Relaxed structures from a DFT study of Rh(acac)(cod) adsorbed on Rh(111) precovered with 23.5 B per nm²

They can include metastable forms and reference structures, such as a clean host or a free molecule. Learned potentials proposed many of the starting structures, and made any amorphous part.

A slab (B37C13H19O2Rh101), relaxed in rev-vdW-DF2 with the first 50 atoms held:
172
Lattice="13.4753 0 0 -6.7377 11.67 0 0 0 27.5" pbc="T T F"
Rh 0 1.556 6
Rh 2.695 1.556 6
Rh 5.39 1.556 6
Rh 8.085 1.556 6
Rh 10.78 1.556 6
Rh -1.347 3.89 6
Rh 1.348 3.89 6
Rh 4.043 3.89 6
Rh 6.738 3.89 6
Rh 9.433 3.89 6
Rh -2.695 6.224 6
Rh 0 6.224 6
Rh 2.695 6.224 6
Rh 5.39 6.224 6
Rh 8.085 6.224 6
Rh -4.043 8.558 6
Rh -1.347 8.558 6
Rh 1.348 8.558 6
Rh 4.043 8.558 6
Rh 6.738 8.558 6
Rh -5.39 10.892 6
Rh -2.695 10.892 6
Rh 0 10.892 6
Rh 2.695 10.892 6
Rh 5.39 10.892 6
Rh 1.348 0.778 8.2
Rh 4.043 0.778 8.2
Rh 6.738 0.778 8.2
Rh 9.433 0.778 8.2
Rh 12.128 0.778 8.2
Rh 0 3.112 8.2
Rh 2.695 3.112 8.2
Rh 5.39 3.112 8.2
Rh 8.085 3.112 8.2
Rh 10.78 3.112 8.2
Rh -1.347 5.446 8.2
Rh 1.348 5.446 8.2
Rh 4.043 5.446 8.2
Rh 6.738 5.446 8.2
Rh 9.433 5.446 8.2
Rh -2.695 7.78 8.2
Rh 0 7.78 8.2
Rh 2.695 7.78 8.2
Rh 5.39 7.78 8.2
Rh 8.085 7.78 8.2
Rh -4.043 10.114 8.2
Rh -1.347 10.114 8.2
Rh 1.348 10.114 8.2
Rh 4.043 10.114 8.2
Rh 6.738 10.114 8.2
Rh 6.756 2.336 10.331
Rh 6.723 6.998 10.346
Rh -5.38 9.326 10.317
Rh 0.002 9.343 10.342
Rh 6.732 11.653 10.317
Rh 2.698 0.003 10.416
Rh 5.376 0.005 10.352
Rh 8.09 0.003 10.372
Rh 10.78 0.001 10.393
Rh -1.335 2.342 10.351
Rh 4.031 2.344 10.362
Rh 9.445 2.333 10.378
Rh 1.358 2.36 10.352
Rh -0.008 4.671 10.39
Rh 2.695 4.672 10.373
Rh 5.385 4.668 10.408
Rh 8.072 4.665 10.373
Rh 10.777 4.668 10.375
Rh -1.364 7.015 10.362
Rh 1.331 7.013 10.374
Rh 4.035 7.007 10.409
Rh 9.435 6.994 10.37
Rh -2.678 9.347 10.405
Rh 2.696 9.337 10.392
Rh 5.379 9.327 10.354
Rh 0.066 1.503 12.438
Rh 5.376 1.585 12.486
Rh 8.096 1.627 12.605
Rh 4.02 3.904 12.632
Rh 9.396 3.858 12.597
Rh -0.005 6.19 12.558
Rh 2.692 6.249 12.611
Rh 8.058 6.213 12.566
Rh -4.042 8.505 12.564
Rh 6.701 8.519 12.556
Rh 1.378 8.567 12.634
Rh -5.473 10.796 12.572
Rh 5.394 10.87 12.621
Rh -0.062 11.004 12.563
Rh 10.814 1.581 12.694
Rh 6.723 3.906 12.66
Rh 4.051 8.503 12.731
Rh -1.356 8.565 12.728
Rh -1.343 3.852 12.789
Rh 1.327 3.877 12.777
Rh -2.732 6.247 12.775
Rh 5.349 6.192 12.833
Rh 2.686 10.944 12.811
Rh 2.681 1.485 12.909
Rh -2.782 10.82 12.922
B -0.062 9.556 13.984
B 4.332 0.703 14.092
B -0.915 2.264 14.063
B 10.628 4.546 14.129
B 8.144 9.107 14.122
B 6.942 0.772 14.249
B 2.694 4.85 14.205
B 1.264 5.683 14.18
B 11.918 0.566 14.304
B 9.087 5.174 14.27
B -1.386 5.357 14.304
B 5.506 7.884 14.257
B 2.844 9.384 14.281
B 1.192 0.467 14.39
B 0.904 2.228 14.419
B 6.215 4.903 14.42
B 7.298 7.657 14.433
B 4.273 10.703 14.404
B 1.056 10.796 14.379
B 10.194 0.587 14.466
B 8.6 0.664 14.484
B 4.066 2.333 14.478
B -1.477 7.133 14.494
B 0.182 7.896 14.469
B -2.657 8.225 14.47
B -3.638 9.479 14.54
B -4.617 10.789 14.491
B 2.366 3.007 14.554
B 5.639 1.7 14.726
B 5.419 3.423 14.712
B 7.714 5.96 14.654
B 3.784 3.896 14.917
B -0.098 6.283 14.862
B 1.287 9.123 14.856
B 4.457 9.091 14.934
B 6.18 6.5 15.201
B -0.217 1.215 15.256
H 3.071 6.929 15.913
H 11.051 3.021 16.713
H 4.245 5.059 16.827
C 5.856 6.499 16.79
Rh 5.218 9.49 16.817
C -0.345 1.207 16.925
H 2.351 1.31 17.027
C 3.311 6.978 16.989
H 7.304 8.086 16.984
H 2.604 9.03 16.986
H 6.573 5.747 17.193
O 4.342 11.646 17.245
C 11.681 1.055 17.27
H 0.029 2.184 17.266
C 4.48 6.039 17.285
C 0.591 0.128 17.355
C 6.299 7.834 17.372
C 3.447 8.434 17.362
O 7.052 10.589 17.367
H 2.408 6.582 17.497
C 10.938 2.327 17.567
C 1.97 0.57 17.75
H 9.874 2.118 17.726
H -4.091 11.379 17.805
H 11.368 2.835 18.445
H 4.545 5.838 18.366
C 4.079 8.976 18.52
H 1.922 1.073 18.731
C 6.317 7.902 18.909
H 3.661 9.916 18.895
H 6.996 8.718 19.2
H 6.75 6.971 19.324
C 4.925 8.188 19.506
H 4.403 7.258 19.783
H 5.032 8.77 20.434

A slab (B37C13H19O2Rh101), relaxed in rev-vdW-DF2 with the first 50 atoms held:
172
Lattice="13.4753 0 0 -6.7377 11.67 0 0 0 27.5" pbc="T T F"
Rh 0 1.556 6
Rh 2.695 1.556 6
Rh 5.39 1.556 6
Rh 8.085 1.556 6
Rh 10.78 1.556 6
Rh -1.347 3.89 6
Rh 1.348 3.89 6
Rh 4.043 3.89 6
Rh 6.738 3.89 6
Rh 9.433 3.89 6
Rh -2.695 6.224 6
Rh 0 6.224 6
Rh 2.695 6.224 6
Rh 5.39 6.224 6
Rh 8.085 6.224 6
Rh -4.043 8.558 6
Rh -1.347 8.558 6
Rh 1.348 8.558 6
Rh 4.043 8.558 6
Rh 6.738 8.558 6
Rh -5.39 10.892 6
Rh -2.695 10.892 6
Rh 0 10.892 6
Rh 2.695 10.892 6
Rh 5.39 10.892 6
Rh 1.348 0.778 8.2
Rh 4.043 0.778 8.2
Rh 6.738 0.778 8.2
Rh 9.433 0.778 8.2
Rh 12.128 0.778 8.2
Rh 0 3.112 8.2
Rh 2.695 3.112 8.2
Rh 5.39 3.112 8.2
Rh 8.085 3.112 8.2
Rh 10.78 3.112 8.2
Rh -1.347 5.446 8.2
Rh 1.348 5.446 8.2
Rh 4.043 5.446 8.2
Rh 6.738 5.446 8.2
Rh 9.433 5.446 8.2
Rh -2.695 7.78 8.2
Rh 0 7.78 8.2
Rh 2.695 7.78 8.2
Rh 5.39 7.78 8.2
Rh 8.085 7.78 8.2
Rh -4.043 10.114 8.2
Rh -1.347 10.114 8.2
Rh 1.348 10.114 8.2
Rh 4.043 10.114 8.2
Rh 6.738 10.114 8.2
Rh 8.084 0.011 10.347
Rh 6.763 2.353 10.338
Rh -5.381 9.337 10.332
Rh 0 9.339 10.337
Rh 2.693 9.331 10.344
Rh 2.693 0.008 10.423
Rh 5.379 0.005 10.351
Rh 10.778 0.006 10.395
Rh 1.336 2.328 10.399
Rh 4.027 2.343 10.353
Rh 9.446 2.345 10.372
Rh 12.123 2.328 10.405
Rh -2.697 4.671 10.372
Rh -0.002 4.659 10.391
Rh 2.687 4.665 10.361
Rh 5.389 4.672 10.372
Rh 8.086 4.676 10.37
Rh -1.358 7.005 10.375
Rh 1.337 6.998 10.364
Rh 4.043 7.001 10.366
Rh 6.724 7.004 10.356
Rh 9.435 6.993 10.379
Rh -2.671 9.344 10.397
Rh 5.385 9.341 10.357
Rh 6.726 11.647 10.357
Rh 5.41 1.597 12.476
Rh 4.056 3.918 12.536
Rh -0.022 1.457 12.589
Rh 8.088 1.599 12.591
Rh 9.399 3.862 12.61
Rh 0.034 6.172 12.57
Rh 8.063 6.216 12.573
Rh 2.722 6.257 12.595
Rh -4.031 8.525 12.554
Rh 1.373 8.539 12.587
Rh 3.991 8.542 12.583
Rh 6.727 8.545 12.582
Rh -5.447 10.828 12.608
Rh -0.051 10.991 12.558
Rh 6.751 3.917 12.672
Rh -1.332 8.559 12.734
Rh 2.666 10.903 12.675
Rh 10.735 1.586 12.759
Rh -1.353 3.837 12.772
Rh 5.358 6.247 12.757
Rh -2.721 6.259 12.805
Rh 5.363 10.846 12.778
Rh 2.748 1.52 12.945
Rh 1.379 3.838 12.878
Rh -2.745 10.826 12.895
B -0.104 2.942 14.043
B 0.009 9.529 13.976
B 4.426 0.68 14.089
B 10.64 4.554 14.128
B -5.254 9.155 14.142
B 2.863 4.853 14.183
B 9.134 5.279 14.244
B 1.383 5.648 14.216
B 8.939 0.568 14.293
B 7.173 0.653 14.296
B 11.98 0.695 14.318
B -1.338 5.324 14.286
B 5.535 8.037 14.333
B 2.889 9.476 14.277
B 1.19 10.739 14.312
B 1.463 0.535 14.397
B 5.898 4.938 14.444
B 4.625 9.404 14.404
B 4.021 11.022 14.44
B 4.319 2.326 14.502
B 5.761 3.268 14.479
B -1.39 7.098 14.503
B 7.351 7.772 14.529
B 0.25 7.864 14.467
B -2.597 8.159 14.47
B -3.524 9.454 14.493
B -4.478 10.786 14.491
B 5.836 1.569 14.697
B 1.383 2.291 14.684
B 2.773 3.123 14.74
B 4.224 4.03 14.729
B 7.828 6.116 14.732
B -0.015 6.234 14.839
B 6.203 6.557 14.751
B 1.367 9.078 14.832
B -0.007 1.384 14.875
B 10.38 1 15.007
H 8.099 2.847 15.703
H 6.466 10.442 15.941
O 10.635 1.76 16.233
C 8.417 2.603 16.731
C 9.892 2.7 16.833
H 8.07 1.579 16.933
Rh -0.708 1.228 17.019
C 6.527 10.773 16.983
H 2.568 0.212 17.057
O -0.628 3.313 17.093
H -5.076 9.735 17.07
H 4.392 10.819 17.055
H 7.931 3.311 17.413
C -1.573 4.077 17.445
H -1.816 6.223 17.387
C 10.511 3.742 17.478
C 5.305 11.01 17.635
H -0.134 5.653 17.673
C -5.647 10.441 17.692
C 1.931 0.035 17.938
H 1.548 2.207 17.883
H 9.851 4.487 17.922
C -1.193 5.466 17.886
C 1.062 1.254 18.133
H 7.61 9.917 18.636
H -4.125 11.573 18.8
C -0.046 1.329 19.032
H -1.368 5.555 18.972
C 5.104 11.037 19.136
H 4.127 11.507 19.334
H -0.304 2.323 19.413
H 5.029 10.001 19.522
C 12.937 0.161 19.873
H -6.431 11.179 20.142
H 12.531 0.542 20.822

A slab (B37C13H19O2Rh101), relaxed in rev-vdW-DF2 with the first 50 atoms held:
172
Lattice="13.4753 0 0 -6.7377 11.67 0 0 0 27.5" pbc="T T F"
Rh 0 1.556 6
Rh 2.695 1.556 6
Rh 5.39 1.556 6
Rh 8.085 1.556 6
Rh 10.78 1.556 6
Rh -1.347 3.89 6
Rh 1.348 3.89 6
Rh 4.043 3.89 6
Rh 6.738 3.89 6
Rh 9.433 3.89 6
Rh -2.695 6.224 6
Rh 0 6.224 6
Rh 2.695 6.224 6
Rh 5.39 6.224 6
Rh 8.085 6.224 6
Rh -4.043 8.558 6
Rh -1.347 8.558 6
Rh 1.348 8.558 6
Rh 4.043 8.558 6
Rh 6.738 8.558 6
Rh -5.39 10.892 6
Rh -2.695 10.892 6
Rh 0 10.892 6
Rh 2.695 10.892 6
Rh 5.39 10.892 6
Rh 1.348 0.778 8.2
Rh 4.043 0.778 8.2
Rh 6.738 0.778 8.2
Rh 9.433 0.778 8.2
Rh 12.128 0.778 8.2
Rh 0 3.112 8.2
Rh 2.695 3.112 8.2
Rh 5.39 3.112 8.2
Rh 8.085 3.112 8.2
Rh 10.78 3.112 8.2
Rh -1.347 5.446 8.2
Rh 1.348 5.446 8.2
Rh 4.043 5.446 8.2
Rh 6.738 5.446 8.2
Rh 9.433 5.446 8.2
Rh -2.695 7.78 8.2
Rh 0 7.78 8.2
Rh 2.695 7.78 8.2
Rh 5.39 7.78 8.2
Rh 8.085 7.78 8.2
Rh -4.043 10.114 8.2
Rh -1.347 10.114 8.2
Rh 1.348 10.114 8.2
Rh 4.043 10.114 8.2
Rh 6.738 10.114 8.2
Rh 5.379 0.007 10.348
Rh -1.347 2.347 10.345
Rh 4.035 2.348 10.348
Rh 1.352 2.35 10.341
Rh 0.004 9.344 10.327
Rh 6.727 11.637 10.35
Rh 2.692 0.002 10.382
Rh 8.092 0.01 10.373
Rh 10.782 0.004 10.406
Rh 6.736 2.35 10.38
Rh 9.437 2.332 10.384
Rh -2.697 4.673 10.371
Rh -0.009 4.667 10.403
Rh 2.685 4.669 10.359
Rh 5.385 4.671 10.384
Rh 8.07 4.666 10.4
Rh -4.044 7.01 10.392
Rh -1.358 7.005 10.352
Rh 1.337 7.006 10.368
Rh 4.048 6.993 10.379
Rh 6.733 6.991 10.378
Rh -2.668 9.336 10.361
Rh 2.697 9.344 10.36
Rh 5.392 9.333 10.369
Rh 8.063 9.327 10.355
Rh 0.039 1.514 12.427
Rh 5.371 1.557 12.514
Rh -0.042 10.985 12.547
Rh 8.082 1.616 12.646
Rh 9.437 3.836 12.551
Rh 4.023 3.901 12.555
Rh 0.003 6.2 12.56
Rh 2.699 6.251 12.612
Rh 3.996 8.519 12.575
Rh -4.038 8.596 12.553
Rh 1.384 8.573 12.576
Rh -5.394 10.84 12.632
Rh -2.728 10.898 12.646
Rh 10.822 1.585 12.709
Rh 5.346 6.217 12.703
Rh 8.133 6.229 12.676
Rh -2.705 6.276 12.735
Rh 6.724 8.534 12.699
Rh -1.353 8.61 12.692
Rh 5.427 10.832 12.72
Rh 2.656 1.543 12.779
Rh 1.287 3.887 12.779
Rh 2.685 10.962 12.83
Rh -1.379 3.88 12.855
Rh 6.757 3.913 12.898
B 0.005 9.497 13.973
B -0.872 2.271 14.107
B 1.334 0.459 14.248
B 10.447 4.654 14.205
B 2.685 4.801 14.169
B 1.284 5.696 14.209
B 3.846 0.466 14.338
B 11.889 0.623 14.323
B 6.865 0.673 14.257
B 8.747 4.744 14.31
B -2.764 8.163 14.262
B 8.2 8.302 14.301
B 2.936 9.383 14.273
B 0.936 2.238 14.405
B 3.955 2.165 14.436
B 5.417 3.025 14.401
B -1.533 5.342 14.423
B 7.139 7.1 14.417
B -1.446 7.158 14.365
B 0.233 7.822 14.437
B 5.456 7.774 14.426
B 4.739 9.22 14.411
B 1.079 10.74 14.377
B 4.207 10.774 14.432
B 8.534 0.641 14.518
B 10.144 0.641 14.5
B 2.388 3.042 14.533
B 5.411 4.715 14.514
B -4.081 10.918 14.521
B 7.248 5.349 14.558
B 5.39 1.319 14.708
B 3.906 3.838 14.785
B -0.149 6.218 14.846
B 1.38 9.039 14.811
B -3.979 9.172 14.837
B 5.838 6.24 14.932
B -0.109 1.135 15.203
H -1.612 9.866 15.776
Rh -4.098 10.311 16.736
C -1.989 9.799 16.802
O 7.247 10.239 16.809
H 4.721 0.263 16.871
C -0.153 0.906 16.851
H -3.168 7.043 16.886
H -0.993 7.903 16.945
H 0.361 3.551 17.088
C 6.394 11.11 17.055
H 12.441 1.454 17.218
H 4.236 11.235 17.169
O 2.187 0.96 17.403
C 1.1 1.54 17.362
H 4.924 9.588 17.424
C -1.705 8.498 17.534
C -2.215 11.023 17.451
C 5.068 10.661 17.6
H 8.322 8.097 17.681
C 0.981 2.978 17.795
C -2.987 7.682 17.765
H 1.975 3.432 17.874
C -4.199 8.564 17.951
H -1.198 8.723 18.485
H -2.875 7 18.631
H 5.073 10.858 18.688
H 0.481 3.016 18.778
C -4.257 9.689 18.815
C -2.27 11.235 18.944
H 4.017 0.553 19.118
H -5.253 9.998 19.149
H -1.237 11.289 19.34
C -3.101 10.165 19.676
H -2.474 9.311 19.974
H -3.495 10.593 20.61

A slab (B37C13H19O2Rh101), relaxed in rev-vdW-DF2 with the first 50 atoms held:
172
Lattice="13.4753 0 0 -6.7377 11.67 0 0 0 27.5" pbc="T T F"
Rh 0 1.556 6
Rh 2.695 1.556 6
Rh 5.39 1.556 6
Rh 8.085 1.556 6
Rh 10.78 1.556 6
Rh -1.347 3.89 6
Rh 1.348 3.89 6
Rh 4.043 3.89 6
Rh 6.738 3.89 6
Rh 9.433 3.89 6
Rh -2.695 6.224 6
Rh 0 6.224 6
Rh 2.695 6.224 6
Rh 5.39 6.224 6
Rh 8.085 6.224 6
Rh -4.043 8.558 6
Rh -1.347 8.558 6
Rh 1.348 8.558 6
Rh 4.043 8.558 6
Rh 6.738 8.558 6
Rh -5.39 10.892 6
Rh -2.695 10.892 6
Rh 0 10.892 6
Rh 2.695 10.892 6
Rh 5.39 10.892 6
Rh 1.348 0.778 8.2
Rh 4.043 0.778 8.2
Rh 6.738 0.778 8.2
Rh 9.433 0.778 8.2
Rh 12.128 0.778 8.2
Rh 0 3.112 8.2
Rh 2.695 3.112 8.2
Rh 5.39 3.112 8.2
Rh 8.085 3.112 8.2
Rh 10.78 3.112 8.2
Rh -1.347 5.446 8.2
Rh 1.348 5.446 8.2
Rh 4.043 5.446 8.2
Rh 6.738 5.446 8.2
Rh 9.433 5.446 8.2
Rh -2.695 7.78 8.2
Rh 0 7.78 8.2
Rh 2.695 7.78 8.2
Rh 5.39 7.78 8.2
Rh 8.085 7.78 8.2
Rh -4.043 10.114 8.2
Rh -1.347 10.114 8.2
Rh 1.348 10.114 8.2
Rh 4.043 10.114 8.2
Rh 6.738 10.114 8.2
Rh 9.431 2.33 10.348
Rh -4.039 6.995 10.339
Rh 6.732 6.998 10.329
Rh 0.003 9.344 10.335
Rh 8.076 9.342 10.345
Rh 2.696 0.006 10.423
Rh 5.373 0.012 10.357
Rh 8.09 0.004 10.361
Rh 10.782 0 10.398
Rh -1.342 2.339 10.364
Rh 1.349 2.33 10.385
Rh 4.023 2.341 10.374
Rh 6.724 2.346 10.382
Rh 8.064 4.65 10.355
Rh -2.698 4.675 10.355
Rh 0 4.663 10.394
Rh 2.685 4.664 10.376
Rh 5.377 4.671 10.383
Rh -1.355 7.006 10.354
Rh 1.342 7.009 10.375
Rh 4.038 7.011 10.411
Rh -2.686 9.332 10.386
Rh 2.695 9.341 10.38
Rh 5.376 9.328 10.362
Rh 6.741 11.637 10.358
Rh -0.014 1.497 12.515
Rh 9.43 3.816 12.533
Rh 8.178 6.171 12.511
Rh -4.086 8.539 12.53
Rh 6.755 8.584 12.539
Rh -0.031 10.994 12.54
Rh 5.397 1.57 12.553
Rh 8.1 1.607 12.609
Rh 10.771 1.564 12.621
Rh 4.032 3.902 12.567
Rh 0.021 6.196 12.554
Rh 2.704 6.25 12.646
Rh 1.404 8.559 12.623
Rh 5.364 6.221 12.681
Rh -2.698 6.284 12.714
Rh 4.063 8.524 12.745
Rh -1.333 8.566 12.709
Rh -5.455 10.807 12.69
Rh -2.707 10.823 12.725
Rh 5.404 10.867 12.692
Rh -1.408 3.886 12.779
Rh 6.774 3.924 12.839
Rh 2.698 10.931 12.831
Rh 1.322 3.844 12.878
Rh 2.678 1.492 13.003
B 7.066 7.12 13.883
B -0.19 2.936 14.021
B -0.036 9.55 13.976
B 6.946 0.708 14.235
B 10.498 4.62 14.151
B 2.727 4.845 14.213
B 1.263 5.683 14.221
B 5.54 7.913 14.232
B 11.865 0.645 14.314
B 8.846 4.861 14.288
B -1.508 5.379 14.337
B -2.805 8.277 14.328
B 2.861 9.369 14.313
B -3.798 9.607 14.315
B 1.321 0.441 14.419
B 4.243 0.585 14.426
B 4.152 2.307 14.417
B 0.135 7.894 14.436
B 1.093 10.761 14.375
B 4.208 10.759 14.423
B 8.603 0.645 14.482
B 10.201 0.684 14.491
B 5.616 3.17 14.482
B 5.585 4.847 14.49
B 7.371 5.507 14.51
B -1.564 7.199 14.473
B -3.814 11.328 14.564
B -0.159 1.345 14.725
B 1.239 2.231 14.747
B 2.606 3.121 14.744
B 5.604 1.516 14.806
B 4.071 3.985 14.794
B -0.172 6.285 14.815
B 1.301 9.079 14.849
B 4.557 9.176 14.858
B 5.976 6.399 14.968
B -5.186 10.486 15.009
H 7.965 7.863 15.995
Rh 5.327 7.869 16.371
C -5.684 9.953 16.45
H 5.201 11.456 16.536
O 3.237 7.25 16.671
C 7.355 8.497 16.666
H -4.646 9.913 16.861
H 0.724 0.312 17.157
C 2.844 6.245 17.339
H 0.851 7.057 17.27
H 0.913 5.269 17.409
C 7.115 10.965 17.407
H 6.305 3.452 17.492
O 5.839 6.093 17.524
H 3.746 9.823 17.488
C 5.588 11 17.456
C 1.382 6.214 17.725
C 4.816 9.739 17.714
C 5.045 5.139 17.84
C 3.647 5.167 17.785
H 7.771 6.975 18.135
C 7.643 8.062 18.118
H 3.12 4.314 18.213
H 12.032 0.039 18.259
C 5.744 3.895 18.332
H -4.868 8.499 18.436
H -5.973 10.772 18.419
C 5.182 8.658 18.495
H 5.043 3.148 18.723
H 1.292 6.275 18.821
H 4.372 8.014 18.848
H 6.479 4.158 19.107
C 6.536 8.442 19.138
H 6.816 9.345 19.703
H 6.441 7.633 19.877

A slab (B37C13H19O2Rh101), relaxed in rev-vdW-DF2 with the first 50 atoms held:
172
Lattice="13.4753 0 0 -6.7377 11.67 0 0 0 27.5" pbc="T T F"
Rh 0 1.556 6
Rh 2.695 1.556 6
Rh 5.39 1.556 6
Rh 8.085 1.556 6
Rh 10.78 1.556 6
Rh -1.347 3.89 6
Rh 1.348 3.89 6
Rh 4.043 3.89 6
Rh 6.738 3.89 6
Rh 9.433 3.89 6
Rh -2.695 6.224 6
Rh 0 6.224 6
Rh 2.695 6.224 6
Rh 5.39 6.224 6
Rh 8.085 6.224 6
Rh -4.043 8.558 6
Rh -1.347 8.558 6
Rh 1.348 8.558 6
Rh 4.043 8.558 6
Rh 6.738 8.558 6
Rh -5.39 10.892 6
Rh -2.695 10.892 6
Rh 0 10.892 6
Rh 2.695 10.892 6
Rh 5.39 10.892 6
Rh 1.348 0.778 8.2
Rh 4.043 0.778 8.2
Rh 6.738 0.778 8.2
Rh 9.433 0.778 8.2
Rh 12.128 0.778 8.2
Rh 0 3.112 8.2
Rh 2.695 3.112 8.2
Rh 5.39 3.112 8.2
Rh 8.085 3.112 8.2
Rh 10.78 3.112 8.2
Rh -1.347 5.446 8.2
Rh 1.348 5.446 8.2
Rh 4.043 5.446 8.2
Rh 6.738 5.446 8.2
Rh 9.433 5.446 8.2
Rh -2.695 7.78 8.2
Rh 0 7.78 8.2
Rh 2.695 7.78 8.2
Rh 5.39 7.78 8.2
Rh 8.085 7.78 8.2
Rh -4.043 10.114 8.2
Rh -1.347 10.114 8.2
Rh 1.348 10.114 8.2
Rh 4.043 10.114 8.2
Rh 6.738 10.114 8.2
Rh -1.332 2.341 10.346
Rh 6.758 2.335 10.328
Rh -5.384 9.326 10.322
Rh 0.003 9.337 10.348
Rh 6.724 11.652 10.329
Rh 2.698 0 10.408
Rh 8.089 0.002 10.374
Rh 10.778 0.005 10.394
Rh 4.036 2.339 10.363
Rh 9.443 2.337 10.376
Rh 1.362 2.357 10.351
Rh -0.007 4.664 10.386
Rh 2.698 4.667 10.373
Rh 5.386 4.662 10.401
Rh 8.072 4.667 10.369
Rh 10.778 4.667 10.379
Rh -1.364 7.011 10.364
Rh 1.335 7.005 10.365
Rh 4.038 7.01 10.395
Rh 6.717 7.001 10.357
Rh 9.427 6.99 10.384
Rh -2.681 9.343 10.399
Rh 2.7 9.339 10.38
Rh 5.381 9.332 10.364
Rh -1.353 11.668 10.362
Rh 0.067 1.516 12.443
Rh 5.392 1.575 12.488
Rh 8.093 1.62 12.597
Rh 4.026 3.897 12.631
Rh 9.39 3.86 12.606
Rh -0.004 6.19 12.554
Rh 2.703 6.246 12.602
Rh 8.057 6.2 12.573
Rh -4.04 8.515 12.572
Rh 6.711 8.539 12.589
Rh -5.464 10.814 12.566
Rh -0.042 10.98 12.591
Rh 10.815 1.609 12.67
Rh 6.724 3.89 12.657
Rh 1.393 8.543 12.653
Rh -1.355 8.569 12.728
Rh 4.003 8.56 12.666
Rh 5.395 10.876 12.659
Rh -1.332 3.858 12.785
Rh 1.336 3.889 12.789
Rh -2.737 6.244 12.779
Rh 5.34 6.196 12.755
Rh 2.708 10.973 12.816
Rh 2.695 1.502 12.886
Rh -2.767 10.831 12.9
B -0.035 9.533 14.027
B 4.333 0.71 14.088
B -0.857 2.308 14.094
B 10.635 4.521 14.126
B 8.179 9.159 14.142
B 6.941 0.753 14.243
B 2.718 4.875 14.226
B 1.27 5.679 14.187
B 5.483 7.911 14.247
B 11.937 0.656 14.269
B 9.139 5.242 14.263
B -1.394 5.341 14.313
B 0.122 7.868 14.301
B 2.74 9.434 14.262
B 1.257 0.511 14.361
B 0.937 2.261 14.429
B 6.275 4.866 14.441
B 1.121 10.747 14.384
B 8.595 0.665 14.48
B 10.194 0.669 14.466
B 4.085 2.346 14.476
B -1.508 7.107 14.507
B 7.36 7.742 14.52
B -2.647 8.235 14.484
B -3.589 9.515 14.519
B -4.567 10.826 14.465
B 4.303 10.82 14.486
B 2.405 3.023 14.551
B 5.645 1.688 14.733
B 5.446 3.416 14.744
B 7.829 6.063 14.748
B 6.244 6.504 14.693
B -0.107 6.281 14.843
B 4.392 9.054 14.78
B 3.818 3.915 14.921
B 1.201 9.118 15.134
B -0.162 1.218 15.247
H 3.2 6.823 16.032
Rh 4.163 9.996 16.587
C 1.299 8.955 16.736
O 6.42 10.252 16.847
H 1.876 11.039 16.768
C -0.215 1.002 16.892
H -1.517 3.392 16.862
H 0.977 6.823 16.942
C 3.094 7.11 17.092
H 5.204 7.635 17.075
H 0.269 9.179 17.102
C -6.431 11.282 17.127
C 2.187 10.088 17.233
H 2.368 0.224 17.274
C 11.871 1.299 17.348
H 0.478 1.746 17.317
C 1.662 7.592 17.341
O 10.972 0.452 17.427
C 4.244 8.03 17.43
H -4.675 10.155 17.635
C 11.569 2.738 17.66
H 3.242 6.167 17.657
C -5.062 11.175 17.738
H 10.488 2.885 17.766
H 1.458 7.627 18.423
C 4.345 8.959 18.498
H -1.397 3.033 18.593
C 2.222 10.268 18.758
H -5.139 11.437 18.809
H 5.36 9.16 18.857
H 2.524 11.304 18.968
H 1.198 10.149 19.164
C 3.219 9.32 19.447
H 2.725 8.404 19.811
H 3.64 9.811 20.338
